When GeS (Ibam, no. 72) is calculated with WC (remark: doubtful: it includes the strain energy of another functional's geometry), the ΔE relative to the B1 phase is 86.51 meV atom⁻¹. When MoW₃S₃Se₅ (Cm, no. 8) (under biaxial strain of -0.8% in the (100) plane) is calculated with LDA, the calculated VBM–CBM gap is 0.71 eV. We ran mBJ on Pb₂BiNaO₆ (P4mm, no. 99) and found that its CBM effective mass is 0.32 m₀. We ran PET-OMat-S+D3(BJ) (machine-learned potential) on GaB₃N₂P₂ (Imm2, no. 44) and found that its Hill shear modulus is 30.26 GPa, its polycrystalline Young's modulus (Hill) is 76.97 GPa and its νH is 0.272. When TiSi₃O₈ (R3̄m, no. 166) (R3m chemical order, 12% hetero-pairs) is calculated with PBEsol, the volumetric mass density is 1.934 g/cm^3, the nearest-neighbor distance averaged over all atoms is 1.649 Å, the unit-cell parameter a is 5.328 Å and the cell length c is 54.49 Å. When Ti₃Hf₂N₅ (R3̄m, no. 166) (under biaxial strain of +2% in the (0001) plane) is calculated with r2SCAN, the electronic density of states near the Fermi level (within about 0.2 eV) is 0.384 states/eV per atom. When SbSeI (Pnma, no. 62) (-0.5% axial strain in the [100] direction) is calculated with PBEsol+D3(BJ), the CBM effective mass is 0.24 m₀. When SnZnIn₂O₄ (P3̄m1, no. 164) is calculated with PBE, the mean atomic volume is 16.8 A^3/atom. When AlTaO4 (Cmc21) (on the lattice of ScTaO4) is calculated with PBE, the nearest-neighbor distance averaged over all atoms is 1.859 Å. We ran LDA on ZrHf₃N₂ (Amm2, no. 38) (uniaxial strain ∥ [001]: +2.4%, transverse dimensions constant) and found that its calculated VBM–CBM gap is 0.00 eV. We ran GFN1-xTB (tight binding) on Ge₅Si₃C₂ (R3m, no. 160) and found that its electronic density of states near the Fermi level (within about 0.2 eV) is 0.133 states/eV per atom. When MoV₂N₃ (Immm, no. 71) is calculated with PBE, the electronic density of states near the Fermi level (within about 0.2 eV) is 0.849 states/eV per atom. We ran r2SCAN on MoTiS4 (P-4m2) and found that its electronic density of states near the Fermi level (within about 0.2 eV) is 0.180 states/eV per atom, its spin polarization around the Fermi energy is 92.87 % and its max. atomic spin moment ms is 1.576 μ_B. We ran HSE06 on a nanosheet of Pd₂SeTe (in the Ni₂SeTe lattice) (remark: doubtful: this k-mesh is coarse for a metal) and found that its E_vac − EF is 5.54 eV. We ran MACE-MPA-0 (machine-learned potential) on HgCuSTe (P3m1) and found that its formation energy per atom is -0.12 eV per atom. When Co₂LuGeSi (I4mm, no. 107) is calculated with MACE-MPA-0 (machine-learned potential), the single-crystal elastic constant C44 is 79.79 GPa.